Computed values

Ga5AlNP2As3 [Cm] by DFT (LDA) → energy of mixing ΔE_mix (reference states: Ga6NP2As3 and Al6NP2As3, both in space group Cm) -30.58 meV atom⁻¹